Calculated properties

r2SCAN meta-GGA predicts that Y5Pt2Au in I4/mcm has a calculated band gap of 0.00 eV.

r2SCAN meta-GGA gives Cd2(BO3)F in Pnma an electron density of states mass of 0.40 m_e, an effective density of conduction states at 300 K of 6.3e+18 per cm³, a distance to the next conduction band of 1.67 eV, a hole mass of 3.2 m_e, a hole density of states mass of 4.6 m_e and an effective density of valence states at 300 K of 2.5e+20 per cm³.

r2SCAN meta-GGA gives Y3PdPtAgIn3 in P-6 a nearest neighbours (Ag–In) of 2.82 Å, a nearest neighbours (Pd–In) of 2.86 Å, a nearest neighbours (Pt–In) of 2.93 Å and a nearest neighbours (Y–Pt) of 2.98 Å.

r2SCAN meta-GGA gives CeCu4Al8 in I4/mmm a mean Bader charge (Ce) of 1.14 e, a mean Bader charge (Cu) of -1.34 e and a mean Bader charge (Al) of 0.53 e.

r2SCAN meta-GGA gives BaMg2Sn4 in Immm a unscreened plasma energy of free electrons of 3.79 eV, a least unscreened plasma energy over polarisations of 3.03 eV, a lowest plasmon of 11.77 eV, a sunlight absorbed by an opaque piece of 48 %, a daylight through a 10 nm film of 16 % and a width of hyperbolic range of 0.01 eV.

r2SCAN meta-GGA gives Rh2SnAs in P2_1/c a formation energy of -0.58 eV/atom.

r2SCAN meta-GGA predicts that Pt5Zn4Ga in P4/mmm has an electrons per atom (filled shells, Ga 4p) of 2.3 and a band centre from the Fermi level (filled shells, Ga 4p) of -5.45 eV.

r2SCAN meta-GGA predicts that Y3Au2Sn4 in C2/m has an absorption of a small sphere in water (400 to 700 nm) of 14 μm²/μm³ and an absorption of a small sphere in water (700 to 1350 nm) of 6.9 μm²/μm³.

r2SCAN+rVV10 gives Cs3Bi2P3S12 in P2_1/c a mean Bader basin volume (Cs) of 37.8 Å³, a mean Bader basin volume (Bi) of 21.9 Å³, a mean Bader basin volume (P) of 10.0 Å³ and a mean Bader basin volume (S) of 31.3 Å³.

r2SCAN+rVV10 predicts that CaMn2Bi2 in P-3m1 has a distance to the next valence band of its spin of 0.00 eV.

r2SCAN meta-GGA predicts that Nb2CoIr9 in P4/mmm has a volume of 14.4 Å³/atom.

r2SCAN meta-GGA predicts that NiInGa in F-43m has a reflectance (450 nm) of 63 %, a reflectance (550 nm) of 45 %, a reflectance (633 nm) of 52 % and a reflectance (650 nm) of 54 %.

HSE06 hybrid DFT predicts that Ti15NbO32 in P-4m2 has a calculated band gap of 0.00 eV.

r2SCAN meta-GGA predicts that Ni5Zn in Cmmm has a unscreened plasma energy of free electrons of 5.51 eV, a least unscreened plasma energy over polarisations of 5.23 eV, a lowest plasmon of 11.22 eV, a plasmonic quality −ε1/ε2 at 633 nm of 0.67, a sunlight absorbed by an opaque piece of 29 % and a daylight through a 10 nm film of 23 %.

r2SCAN meta-GGA gives K5ThF9 in Cmc2_1 a formation energy of -3.50 eV/atom.

r2SCAN meta-GGA gives Sc4ZrN4 in I4/m a resistivity times mean free path along worst axis of 28.4 ×10⁻¹⁶ Ω m².

r2SCAN meta-GGA predicts that Bi4V2O11 in P1 has a r2SCAN gap without the coupling of 3.11 eV.

r2SCAN + SOC predicts that ordered KBr0.75Cl0.25 in Pm-3m has a valence spin splitting of 0.00 meV, a valence spin splitting coefficient α of 0.00 eV Å, a conduction spin splitting of 0.00 meV and a conduction spin splitting coefficient α of 0.00 eV Å.

r2SCAN meta-GGA gives Cr3AlC2 in P6_3/mmc a plasma frequency of 3.17 eV, a rms Fermi velocity of 2.67 ×10⁵ m/s, a resistivity times mean free path of 15.6 ×10⁻¹⁶ Ω m², a lowest plasma frequency of 2.23 eV, a highest plasma frequency of 3.55 eV and a resistivity times mean free path along best axis of 12.3 ×10⁻¹⁶ Ω m².

r2SCAN meta-GGA gives Ba2Cu2Al3 in C2/m a permittivity at 633 nm (ε1) of 0.12 and a permittivity at 633 nm (ε2) of 18.

r2SCAN meta-GGA gives Ti3AuO in Pm-3m a bulk modulus of 179 GPa.

r2SCAN meta-GGA predicts that Ti3Fe8Ge in R3m has a states at the Fermi level of 0.54 per eV per atom.

r2SCAN+rVV10 gives BaTbAgS3 in C2/m (remark: 4f levels left out) a gap slope with pressure of -48.4 meV/GPa, a calculated gap slope with log volume of 3.11 eV, a calculated least direct gap slope with log volume of 3.01 eV and a hydrostatic bulk modulus of 64.2 GPa.

r2SCAN meta-GGA gives CaPtInSn in Cmc2_1 an elastic constant (C44) of 45.0 GPa, an elastic constant (C55) of 65.5 GPa and an elastic constant (C66) of 33.8 GPa.

r2SCAN meta-GGA predicts that TiNbPd14 in P4/mmm has a reflectance (450 nm) of 64 %, a reflectance (550 nm) of 65 %, a reflectance (633 nm) of 67 % and a reflectance (650 nm) of 68 %.

r2SCAN+rVV10 predicts that titanium trisulfide (TiS3) in Cmcm has a mean Bader charge (Ti) of 1.79 e and a mean Bader charge (S) of -0.60 e.

r2SCAN meta-GGA predicts that Mg2Pd2Au3 in C2/m has a calculated band gap with spin-orbit coupling of 0.00 eV.

r2SCAN meta-GGA gives ordered Cd0.125Zn0.875Se in F-43m a field gradient Vzz (Cd) of 0.00 ×10²¹ V/m².

r2SCAN+U gives Li2FePuO6 in R3 a net magnetic moment of 0.60 μB/atom.

r2SCAN meta-GGA gives Sc2TiAl9 in P4/mmm an electrons per atom (filled shells, Sc 3d) of 2.2, a band centre from the Fermi level (filled shells, Sc 3d) of -2.18 eV, an electrons per atom (filled shells, Ti 3d) of 3.2, a band centre from the Fermi level (filled shells, Ti 3d) of -2.04 eV, an electrons per atom (filled shells, Al 3p) of 2.2 and a band centre from the Fermi level (filled shells, Al 3p) of -3.86 eV.

r2SCAN+rVV10 predicts that Ba5As9 in Fdd2 has a formation energy of -1.03 eV/atom.

r2SCAN+rVV10 gives C15H11AsOS2 in Cc an energy above hull of 260 meV/atom, a cohesive energy of 5.07 eV/atom and a density of 1.67 g/cm³.